Calculated properties

Crystal  Space group  Case  Method  Remark  Result
HfN  Fm-3m  vacancy-mediated nickel diffusion, substitutional on the Hf site, paired with V_Hf  HSE06 on r²SCAN geometries  not checked against measurements; a hybrid on so coarse a k-mesh is unreliable in a metal; activation energies built on it missed their lab check  migration barrier in all three dimensions 2.95 eV; peak energy of the highest impurity–vacancy exchange step, measured from the most strongly bound impurity–vacancy pair 2.95 eV
C  Fd-3m  migration of the beryllium interstitial, path: the lowest for long-range travel, charge +2  HSE06 hybrid DFT  -  migration energy 1.46 eV
diffusion of the Sc self-interstitial in bulk L12 Al3Sc  -  -  DFT (PBEsol)  not checked against measurements; the defect's lowest form includes an antisite, and might come apart; a path might leave an antisite behind  Em 0.82 eV
NiSi  Pnma  migration of the sodium interstitial, cell setting with b < a < c  r2SCAN meta-GGA  not checked against measurements  diffusion barrier along [010] 1.86 eV; migration barrier in all three dimensions 1.97 eV; formation energy of the highest transition state for Na migration, referenced to bulk Na 5.91 eV; E_int − E_min, with E_int for the true interstitial and E_min for the lowest-energy form, on a host site 0.48 eV; diffusion barrier between interstitial sites, excluding paths that rest on a host atom's site 1.69 eV
RhSi  Pnma  silicon-on-rhodium-site plus rhodium monovacancy pair  RPBE  the same calculation in r2SCAN missed its lab check on diffusion in compounds; a lower path may exist  activation energy for migration along [100] 2.55 eV; activation energy for diffusion along a (formation + migration), stoichiometric crystal at 300 °C 6.72 eV; migration energy along a, referenced to the lowest-energy metastable state on the migration path 2.47 eV; migration energy Em (∥ b) 2.37 eV; activation energy Q for diffusion ∥ b, defect formation energy plus migration barrier, stoichiometric compound at 300 °C 6.55 eV; migration barrier along the b axis relative to the lowest metastable state on the path 2.29 eV
TiN  Fm-3m  Cu migration by the interstitial mechanism  RPBE on r²SCAN geometries  not checked against measurements  migration barrier in all three dimensions 1.08 eV; formation energy of the highest transition state for Cu migration, referenced to bulk Cu 8.53 eV
sapphire (Al2O3)  -  V_O-mediated N_O diffusion, path: the lowest for long-range travel, charge +1  r2SCAN meta-GGA  not checked against measurements  migration energy 2.66 eV
Si vacancy on Pt-terminated I4/mmm Pt2Si(101)  -  bulk-truncated surface, most stable termination  DFT (PBEsol)  the same calculation in r2SCAN missed its lab check on pure metals' adatoms; a lower path may exist; this ideal face wouldn't be stable in equilibrium  diffusion barrier Em along [010] 2.10 eV; diffusion activation energy Q = E_f + Em along [010], stoichiometric crystal at 300 °C 4.06 eV; migration barrier across [010] 2.29 eV; diffusion activation energy Q = E_f + Em across [010], stoichiometric crystal at 300 °C 4.25 eV